When LaV2O6 (No. 12) (under biaxial strain of +1.5% in the (010) plane) is calculated with vdW-DF2, the net spin moment is 0.11 Bohr magnetons per atom.
When Mg2MnN3 (No. 2) is calculated with WC, the net spin moment is 0.00 Bohr magnetons per atom.
When SrAgFeF6 (No. 163) is calculated with PBE+U, the net spin moment is 0.56 Bohr magnetons per atom.
We ran PBEsol+U on rutile NiF2 (remark: not the ground state) and found that its net spin moment is 0.67 Bohr magnetons per atom.
When C14H16Cu2N8S4 (No. 2) (under an applied pressure of 2 GPa) is calculated with LDA, the net spin moment is 0.05 Bohr magnetons per atom.
When CrMnAl2 (P4/mmm) is calculated with HSEsol, the net spin moment is 1.77 Bohr magnetons per atom.
When CrCu3 (No. 139) is calculated with mBEEF (remark: not the ground state), the net spin moment is 1.02 Bohr magnetons per atom.
We ran r2SCAN+D3(BJ) on VPt2SSe5 (No. 156) and found that its net spin moment is 0.15 Bohr magnetons per atom.
We ran HSE06 on Rb2MnFeC6N6 (Fm-3m) (-1% uniaxial strain along [111]) and found that its net spin moment is 0.06 Bohr magnetons per atom.
We ran LDA on Nb3CrAl2Ge2 (No. 156) (remark: not the ground state) and found that its net spin moment is 0.10 Bohr magnetons per atom.
When U4Te3O4 (I4/mmm) (+4.5% uniaxial strain along [001]) is calculated with PBEsol+SOC, the net spin moment is 0.75 Bohr magnetons per atom.
We ran mBEEF on PuCo2 (Fd-3m) (remark: doubtful) and found that its net spin moment is 1.02 Bohr magnetons per atom.
When SmTeF (P4/nmm) is calculated with r²SCAN, the net spin moment is 1.73 Bohr magnetons per atom.
When V3SnO8 (No. 3) (under biaxial strain of +2.25% in the (100) plane) is calculated with HSE06, the net spin moment is 0.25 Bohr magnetons per atom.
When CoPt5 (No. 123) is calculated with LDA, the net spin moment is 0.43 Bohr magnetons per atom.
When Sc2MnNi (No. 123) is calculated with GGA-PBEsol, the net spin moment is 0.42 Bohr magnetons per atom.